| Crystal | Space group | Theory | Single-crystal elastic constant C13 [GPa] | Single-crystal elastic constant C33 [GPa] | Single-crystal elastic constant C44 [GPa] | ħω_p (directional average) [eV] | Free-carrier plasma energy in the ab plane [eV] | Drude ħω_p (c-axis component) [eV] |
|---|---|---|---|---|---|---|---|---|
| TaPdS2 | P-6m2 | PBEsol | 89.15 | 462.1 | 25.15 | 3.394 | 3.500 | 3.173 |